[r2SCAN+rVV10] ScSe(100) on top of Gd3NbO7(010) (remark: this method failed a lab check: work of separation): interfacial work of separation = 0.91 J m-2
[r2SCAN+rVV10] film of Ni(001) on polar orthorhombic hafnia-structured ZrO2(210) (remark: this method failed a lab check: a work of adhesion's change between two substrates): interfacial work of separation = 1.73 J m-2, adhesion energy Wad (capped at twice the metal's surface energy) = 1.73 J m-2, θc = 114 °; vs expt.: Ni on ZrO2: work of adhesion 0.9 J/m² (liquid metal)